We ran SOGGA on Bi substituting for S (site 1 of 4) in CdHgSSe (Cm) (1 in 8) (remark: doubtful: it includes the strain energy of another functional's geometry) and found that its substitutional energy is 2.0 eV.
When a (100)-oriented surface of W2B3 (Imm2) (9.1 Å film) is calculated with r²SCAN, the density of electronic states g(E) within roughly 0.2 eV on either side of the Fermi level is 0.283 states/eV per atom.